Computed values

freestanding Hf0.5Zr0.5O2 membrane with (101) faces and 8 cation layers, derived from the polar oIII polymorph (Pca2_1), polar axis c, Hf and Zr in alternate planes, at +3% biaxial strain, with 1 × (OH⁻ added on the positive face and H⁺ added on the negative face) per 39 Å² cell
functional: r²SCAN+rVV10
remark: not checked against measurements
mean Bader charge of the cations in cation layer 1 from the face the polarization points toward: 2.63 e
mean Bader charge of the cations in cation layer 2 from the face the polarization points toward: 2.64 e
mean Bader charge of the cations in cation layer 3 from the face the polarization points toward: 2.67 e
mean Bader charge of the cations in cation layer 4 from the face the polarization points toward: 2.67 e
mean Bader charge of the cations in cation layer 5 from the face the polarization points toward: 2.68 e
mean Bader charge of the cations in cation layer 6 from the face the polarization points toward: 2.67 e

a free-standing (100) film of 6 cation layers cut from monoclinic (P21/c) ZrO2, with 1 × (O replaced by 2 F) on each face per 28 Å² cell
functional: r²SCAN+rVV10
remark: not checked against measurements
average net cation charge from Bader analysis in cation layer 1 from the surface, mean of both surfaces: 2.67 e
average net cation charge from Bader analysis in cation layer 2 from the surface, mean of both surfaces: 2.67 e
average net cation charge from Bader analysis in cation layer 3 from the surface, mean of both surfaces: 2.67 e

isolated slab with 5 metal-atom layers built from bulk P42/nmc HfO2 in the (101) orientation, indexed on a 3.6 × 3.6 × 5.2 Å cell, with 3 H2O taken up on each face per 45 Å² cell
functional: r²SCAN+rVV10
remark: not checked against measurements; it may have no barrier to the lower form; only metastable
average net cation charge from Bader analysis in cation layer 1 from the surface, mean of both surfaces: 2.67 e
average net cation charge from Bader analysis in cation layer 2 from the surface, mean of both surfaces: 2.67 e
average net cation charge from Bader analysis in cation layer 3 from the surface, mean of both surfaces: 2.67 e

6-cation-layer brookite TiO2(100) slab in vacuum, indexed on a 9.2 × 5.4 × 5.1 Å cell, at -2% biaxial strain, bare
functional: r²SCAN+rVV10
remark: not checked against measurements
average net cation charge from Bader analysis in cation layer 1 from the surface, mean of both surfaces: 2.24 e
average net cation charge from Bader analysis in cation layer 2 from the surface, mean of both surfaces: 2.35 e
average net cation charge from Bader analysis in cation layer 3 from the surface, mean of both surfaces: 2.35 e